DFT results

β-RbSmMo2O8, H interstitial defect, at the defect's most favorable μ limit by r2SCAN with HSE06 band edges → charge-state +1 formation energy (E_F at the VB maximum) -2.14 eV, charge-state 0 formation energy (E_F at the VB maximum) 1.72 eV, charge-state -1 formation energy (E_F at the VB maximum) 6.28 eV
RbLuO2 (R-3m), F atom occupying an O lattice site by HSE06 (remark: further charges may be stable) → (+1/0) defect level above the top of the valence band 4.98 eV, (+1/0) defect level below the bottom of the conduction band 0.04 eV
sulvanite-type copper niobium sulfide (100) surface, top layer a half-occupied layer of Cu, then 2 S, from the bulk band edges by HSE06 → E_vac − E_CBM 2.66 eV
Sc3MgIn2 (C2/m), (310) surface, ending in Sc3MgIn2 over Sc3MgIn2 by r²SCAN → mean of the two principal surface stresses (tension positive) 0.8 N/m